{"formula": "SbSeI", "sg": "Pnma", "case": "S substituting for Se, 1 in 8", "xc": "optB88-vdW", "remark": "doubtful: it includes the strain energy of another functional's geometry", "substitution energy [eV]": -0.2}
{"formula": "C15 HfNi2", "sg": "Fd-3m", "case": "Pt substituting for Ni, 1 in 16", "xc": "SevenNet-l3i5 (machine-learned potential)", "substitution energy [eV]": -0.7}
{"formula": "Cd4SSeTe2", "sg": "R3m", "case": "Ag-for-Cd substitution (AgCd) (next to 3 Se and 1 Te), 1/16 substitution", "xc": "DFT-LDA", "remark": "doubtful: it includes the strain energy of another functional's geometry", "substitution energy [eV]": 1.4}
{"formula": "Hf2Si3C5", "sg": "P3m1", "case": "P-for-C substitution (PC) (site 5 of 5), 1/15 substitution", "xc": "GGA-PBE", "remark": "doubtful: it includes the strain energy of another functional's geometry", "substitution energy [eV]": 0.1}